{"formula": "trimethylsilylated α-cristobalite SiO2(101) (2.4 OSiMe3/nm², 2.4 OH/nm²)", "case": "C atom (in a molecule with no bond to the surface; bonded to 2 O and C) of intact adsorbed acetic acid, adsorption density 0.61 nm⁻²", "xc": "HSE06 ΔSCF on r2SCAN+rVV10 geometries", "remark": "its lab check passed, but had no case like this; one of several forms of this termination; at best metastable, as a reacted form is lower; less sure, as electrons probably drifted into a level that the hole pulls down", "binding energy Eb of the carbon 1s level with respect to the vacuum level of the surface without adsorbates (calibrated to one measured line) [eV]": 294.47}